- triclinic C19H20O4 (space group P1): r²SCAN+rVV10 m_e* (DOS) 16 m_e, conduction band effective density of states N_c at 300 K 1.6e+21 cm^-3, energy of the next conduction band above the lowest one 0.05 eV, effective mass of holes 11 m_e, hole density-of-states effective mass 10 m_e, effective valence band density of states (300 K) 8.3e+20 cm^-3
- rhombohedral Ce2SiBr2 (space group R-3m): r²SCAN+rVV10 m_e* (DOS) 2.1 m_e, conduction band effective density of states N_c at 300 K 7.9e+19 cm^-3, energy difference from the first conduction band to the next with the same spin 0.01 eV, effective mass of holes 26 m_e, hole density-of-states effective mass 27 m_e, effective valence band density of states (300 K) 3.4e+21 cm^-3
- orthorhombic Nb2GaF11 (space group Ibam): r²SCAN m_e* (DOS) 5.3 m_e, conduction band effective density of states N_c at 300 K 3e+20 cm^-3, energy of the next conduction band above the lowest one 0.00 eV, effective mass of holes 2.9 m_e, hole density-of-states effective mass 3.2 m_e, effective valence band density of states (300 K) 1.4e+20 cm^-3
- orthorhombic Al2CuSi2O7F2 (space group Pnma): r²SCAN m_e* (DOS) 21 m_e, conduction band effective density of states N_c at 300 K 2.4e+21 cm^-3, energy difference from the first conduction band to the next with the same spin 0.00 eV, effective mass of holes 44 m_e, hole density-of-states effective mass 19 m_e, effective valence band density of states (300 K) 2.1e+21 cm^-3
- monoclinic RbCeC2O6 (space group C2/c): r²SCAN+U m_e* (DOS) 20 m_e, conduction band effective density of states N_c at 300 K 2.3e+21 cm^-3, energy difference from the first conduction band to the next with the same spin 0.00 eV, ΔE from CBM to opposite-spin CBM 0.73 eV, hole density-of-states effective mass 30 m_e, effective valence band density of states (300 K) 4.2e+21 cm^-3
- rhombohedral Gd4Sr3O9 (space group R3): r²SCAN m_e* (DOS) 0.42 m_e, conduction band effective density of states N_c at 300 K 6.7e+18 cm^-3, energy difference from the first conduction band to the next with the same spin 0.87 eV, ΔE from CBM to opposite-spin CBM 0.06 eV, effective mass of holes 4.4 m_e, hole density-of-states effective mass 5.1 m_e
- monoclinic WK2O2F4 (space group C2/m): r²SCAN m_e* (DOS) 21 m_e, conduction band effective density of states N_c at 300 K 2.3e+21 cm^-3, energy of the next conduction band above the lowest one 1.52 eV, effective mass of holes 22 m_e, hole density-of-states effective mass 23 m_e, effective valence band density of states (300 K) 2.7e+21 cm^-3
- trigonal RuNiRbBr6 (space group P312): r²SCAN+U+rVV10 m_e* (DOS) 9.4 m_e, conduction band effective density of states N_c at 300 K 7.2e+20 cm^-3, energy difference from the first conduction band to the next with the same spin 1.12 eV, effective mass of holes 11 m_e, hole density-of-states effective mass 8.6 m_e, effective valence band density of states (300 K) 6.3e+20 cm^-3
- Mg2ScO2(PO4) (space group C2/c): r²SCAN m_e* (DOS) 19 m_e, conduction band effective density of states N_c at 300 K 2.1e+21 cm^-3, energy of the next conduction band above the lowest one 0.00 eV, effective mass of holes 4.9 m_e, hole density-of-states effective mass 8.5 m_e, effective valence band density of states (300 K) 6.3e+20 cm^-3
- FrPrTe2 (space group R-3m): r²SCAN+rVV10 m_e* (DOS) 1.2 m_e, conduction band effective density of states N_c at 300 K 3.3e+19 cm^-3, energy of the next conduction band above the lowest one 1.99 eV, effective mass of holes 0.59 m_e, hole density-of-states effective mass 1.2 m_e, effective valence band density of states (300 K) 3.4e+19 cm^-3
- triclinic Co2LiRbBr8 (space group P-1): r²SCAN+U+rVV10 m_e* (DOS) 12 m_e, conduction band effective density of states N_c at 300 K 1.1e+21 cm^-3, energy difference from the first conduction band to the next with the same spin 0.01 eV, effective mass of holes 5.0 m_e, hole density-of-states effective mass 7.7 m_e, effective valence band density of states (300 K) 5.4e+20 cm^-3
- Ti2Pt2SnGe (space group Pm): r²SCAN m_e* (DOS) 1.4 m_e, conduction band effective density of states N_c at 300 K 4e+19 cm^-3, energy of the next conduction band above the lowest one 0.00 eV, effective mass of holes 1.2 m_e, hole density-of-states effective mass 3.4 m_e, effective valence band density of states (300 K) 1.6e+20 cm^-3
- monoclinic PaPbK2S4 (space group P2/m): r²SCAN+rVV10 m_e* (DOS) 5.9 m_e, conduction band effective density of states N_c at 300 K 3.6e+20 cm^-3, energy difference from the first conduction band to the next with the same spin 0.10 eV, hole density-of-states effective mass 18 m_e, effective valence band density of states (300 K) 2e+21 cm^-3, energy offset ΔE to the next same-spin valence band 0.07 eV
- hexagonal ZnKP (space group P-6m2): r²SCAN+rVV10 m_e* (DOS) 1.4 m_e, conduction band effective density of states N_c at 300 K 4.1e+19 cm^-3, energy of the next conduction band above the lowest one 1.41 eV, effective mass of holes 0.45 m_e, hole density-of-states effective mass 1.4 m_e, effective valence band density of states (300 K) 4e+19 cm^-3
- V5O12 (space group C2): r²SCAN+U m_e* (DOS) 6.8 m_e, conduction band effective density of states N_c at 300 K 4.4e+20 cm^-3, energy difference from the first conduction band to the next with the same spin 0.23 eV, effective mass of holes 11 m_e, hole density-of-states effective mass 10 m_e, effective valence band density of states (300 K) 8.2e+20 cm^-3
- monoclinic Os2Sr3O10 (space group C2/m): r²SCAN m_e* (DOS) 5.0 m_e, conduction band effective density of states N_c at 300 K 2.8e+20 cm^-3, energy of the next conduction band above the lowest one 0.53 eV, effective mass of holes 2.5 m_e, hole density-of-states effective mass 9.3 m_e, effective valence band density of states (300 K) 7.1e+20 cm^-3